First-principles data

According to MACE-MPA-0 (machine-learned potential), AlIn3O6 (R3) has a Voigt–Reuss–Hill shear modulus of 75.54 GPa, a Young's modulus E in the Hill approximation of 196.6 GPa, a C11 of 295.7 GPa, a C12 of 138.8 GPa, a C13 of 100.5 GPa and a C33 of 234.3 GPa.
According to SevenNet-0+D3(BJ) (machine-learned potential), Li4Si3GeO10 (P1, No. 1) has a Voigt–Reuss–Hill shear modulus of 41.34 GPa, a Young's modulus E in the Hill approximation of 104.5 GPa, a largest normal-mode wavenumber at the simulation cell's Brillouin-zone center of 1105 cm⁻¹, a mixing energy relative to Li2Si2O5 and Li2Ge2O5 in the Ccc2 structure of 3.168 meV per atom, a Poisson's ratio (Hill) of 0.264 and a longitudinal sound velocity vl (polycrystalline) of 6.880 km/s.
At the MACE-MPA-0 (machine-learned potential) level, TiCo3Al2 (Pmma, No. 51) shows a Voigt–Reuss–Hill shear modulus of 91.49 GPa and a Young's modulus E in the Hill approximation of 235.5 GPa.
According to revPBE, Zn2SO (P4/mmm, No. 123) has a Voigt–Reuss–Hill shear modulus of 58.16 GPa, a Young's modulus E in the Hill approximation of 147.9 GPa, a C11 of 196.8 GPa, a C12 of 59.26 GPa and a C13 of 65.46 GPa.
At the PET-OMat-S (machine-learned potential) level, In3Al3P3Sb2As (Pmm2, No. 25) shows a Voigt–Reuss–Hill shear modulus of 28.66 GPa, a Young's modulus E in the Hill approximation of 73.17 GPa, a largest normal-mode wavenumber at the simulation cell's Brillouin-zone center of 390.7 cm⁻¹, a mixing energy relative to InAlPAs and InAlPSb in the Pmm2 structure of 9.776 meV per atom, a Poisson's ratio (Hill) of 0.277 and an empirically estimated Vickers hardness of 4.327 GPa.
At the r2SCAN level, LiAg3O2 (R-3m) shows a Voigt–Reuss–Hill shear modulus of 5.05 GPa, a Young's modulus E in the Hill approximation of 14.81 GPa, a C11 of 78.74 GPa, a C12 of 70.45 GPa, a C13 of 70.72 GPa and a C33 of 95.31 GPa.
According to SevenNet-0 (machine-learned potential), BiSbSn2O7 (Imma, No. 74) has a Voigt–Reuss–Hill shear modulus of 65.49 GPa, a Young's modulus E in the Hill approximation of 172.2 GPa, a largest normal-mode wavenumber at the simulation cell's Brillouin-zone center of 659.5 cm⁻¹, a Poisson's ratio (Hill) of 0.315, a longitudinal sound velocity vl (polycrystalline) of 5.715 km/s and a S-wave velocity of the polycrystalline material of 2.970 km/s.
According to PET-OMat-S (machine-learned potential), TaVN2 (P-6, No. 174) has a Voigt–Reuss–Hill shear modulus of 149.0 GPa, a Young's modulus E in the Hill approximation of 381.1 GPa, a C11 of 465.8 GPa, a C12 of 221.8 GPa, a C13 of 148.7 GPa and a C33 of 624.5 GPa.